DFT results

PBEsol ΔSCF on r2SCAN+rVV10 geometries gives a surface Ru atom (bonded to 9 Ru, and to F of the adsorbate; level with the adsorbate-free surface's top heavy atom; one of 9 alike) beside reacted SF6 (split into F3S (on Ru) and 3 × F (on Ru)) on bare Ru(0001) surface (areal coverage of 0.99 per square nanometer) (remark: its lab check passed, but had no case like this; other products may be lower) a Ru 3d5/2 BE (vs. E_F, one-point calibration to experiment) of 279.78 eV and a XPS chemical shift of Ru 3d5/2 from the substrate component of -0.22 eV. r²SCAN gives a Ga atom (bonded to 4 O; 3.96 Å from the defect) at an O vacancy holding one H (charge -1; as H on metal; the missing O was bonded to 3 In and 1 Ga; nearest metals Ga at 1.5 Å, Zn at 1.9 Å, Ga at 2.2 Å, Zn at 3.2 Å and Ga at 3.3 Å) in amorphous InGaZnO4 (remark: such values missed their lab check; a learned potential made the glass; metals trap two of the electrons, and in HSE06 such forms are almost never as stable as charge +1) a ⁷¹Ga quadrupole coupling constant (C_Q) of -14.2 MHz and an electric field gradient asymmetry parameter of 0.57. PBE0-D3(BJ)//ωB97X-D3(BJ) gives H⁻ formation from gaseous SnH(OH)2 by electron-induced ion-pair dissociation, leaving Sn(OH)2⁺ (remark: not checked against measurements) a thermochemical threshold at 0 K of 9.67 eV. harmonic transition-state theory on r2SCAN+rVV10//rev-vdW-DF2 predicts that the reaction TiCl4* → TiCl3* + Cl* on Si-terminated C54-TiSi2(111) precovered with 5.9 Cl per nm² (supercell area of 1.36 nm²) (remark: the same calculation in rev-vdW-DF2 missed its lab check on clean surfaces' barriers; the surface itself rearranges; the layer rearranges into a higher form than its reference, and a lower one may exist; may be too fast, as any rise to the separated fragments isn't counted) has a log10(k_1/s⁻¹), forward step, T = 200 °C of 5.3, a log10(k_1/s⁻¹), forward step, T = 300 °C of 6.6 and a log10(k_1/s⁻¹), forward step, T = 400 °C of 7.6. detailed balance with unit sticking on RPBE//rev-vdW-DF2 gives cyclo[CH(SiCl3)CHCHCHCH] adsorbed on Si-terminated PtSi(011) (axes b < a < c) (remark: the same calculation in rev-vdW-DF2 missed its lab check on binding energies) a log₁₀ of the desorption rate coefficient in s⁻¹ at 200 °C of 10.0, a log₁₀ of the desorption rate coefficient in s⁻¹ at 300 °C of 11.6 and a log₁₀ of the desorption rate coefficient in s⁻¹ at 400 °C of 12.6. rev-vdW-DF2 gives CH2(a) → CH(a) + H(a) on the Si-terminated (112) face of the tetragonal polymorph of MoSi2 (remark: not checked against measurements; the surface itself rearranges) a reaction energy E_rxn, non-interacting separate adsorbates of -0.31 eV. r²SCAN gives an In atom (bonded to 5 O; 3.16 Å from the defect) at an O vacancy (charge 0; the missing O was bonded to 1 In, 1 Ga and 1 Zn; nearest metals Ga at 1.5 Å, Zn at 1.6 Å, In at 2.1 Å, In at 3.2 Å and In at 3.4 Å) in amorphous phase of In-Ga-Zn-O with 4:2:3 cation stoichiometry (remark: not checked against measurements; a learned potential made the glass; with the core hole its sign may differ) an initial-state contribution to the In 1s binding energy shift from the average over In atoms in the defect-free film of 0.05 eV and an In 1s BE shift (initial state only, same atom, defective minus pristine) of 0.07 eV. B2GP-PLYP-D3(BJ)//ωB97X-D3(BJ) gives the gas-phase dissociative electron attachment e⁻ + TaMeCl → TaCl + CH3⁻ (remark: not checked against measurements; includes a large, rough spin-orbit shift; a ground state's spin is unsure; spin-contaminated) a thermochemical threshold at 0 K of 3.06 eV. PBEsol (partly with r2SCAN force constants) + T-matrix and Boltzmann transport gives Al-site Co (Co(Al)) in corundum (aluminum(III) oxide) (isotropic average, -1 charge state, 3 unpaired spins, electron-phonon scattering not included) (remark: the same calculation in r2SCAN missed its lab check on dopants that give free carriers; the defect's scattering is probably a little low; leaves out scattering by the defect's spin or reorientation) a critical defect density n_c for a 10% loss of lattice thermal conductivity (LTC) at 300 K of 4.7e+19 cm⁻³ and a critical defect density n_c for a 50% loss of lattice thermal conductivity (LTC) at 300 K of 9.9e+20 cm⁻³. harmonic transition-state theory on rev-vdW-DF2 gives the reaction Si(CH3)(N(C(CH3)(NCH3))(CH3))* → SiN(C(CH3)(NCH3))(CH3)* + CH3* on Co(0001) (remark: this method missed its lab check on barriers) a log10(k_1/s⁻¹), forward step, T = 200 °C of 0.2, a log10(k_1/s⁻¹), forward step, T = 300 °C of 2.4, a log10(k_1/s⁻¹), forward step, T = 400 °C of 4.0 and a log₁₀(k_−1/s⁻¹), reverse step, per site with θ = 1 for each reacting adsorbate, T = 300 °C of 5.4. PBEsol on r2SCAN+rVV10 geometries gives an O vacancy at the 180° domain boundary on the (010) plane in polar Pca2₁ ZrO2 (Pbca-like wall, tetragonal mode reversed, polar layers in registry, charge state 0, defect at (0.25, 0.25, 0.25) in the nonpolar parent cell, 4-fold coordinated O site, one defect per 54 Å² of wall, wall motion with O passing through the cation plane) (remark: not checked against measurements) a barrier to the wall stepping through the defect in the more favorable direction of 0.669 eV, an E_b (wall step through the defect, harder direction) of 0.693 eV, an overall activation energy for the domain wall to cross the defect, easier direction of 0.678 eV, an overall activation energy for the domain wall to cross the defect, harder direction of 0.693 eV and an E_b of the pristine domain wall (same wall area) of 0.650 eV. r²SCAN gives a Ga atom (bonded to 4 O; 3.45 Å from the defect) at an O vacancy holding two H (charge 0; as two H on metals; the missing O was bonded to 1 Ga and 3 Zn; nearest metals Zn at 2.0 Å, Zn at 2.1 Å, Ga at 2.6 Å, Zn at 2.8 Å and Zn at 3.3 Å) in amorphous phase of In-Ga-Zn-O with 1:3:6 cation stoichiometry (remark: such values missed their lab check; a learned potential made the glass) a ⁷¹Ga quadrupole coupling constant (C_Q) of 22.8 MHz and an electric field gradient asymmetry parameter of 0.22.